Calculated properties

An In atom (bonded to 6 O at 2.11 to 2.28 Å) in amorphous InGaZnO4 of low density (5.24 g/cm³) (defect-free, quenched sample 8) was studied in r2SCAN (remark: such values missed their lab check, which had only other elements; a learned potential made the glass), where its C_Q(¹¹⁵In) equals -149 MHz and its quadrupolar asymmetry equals 0.25.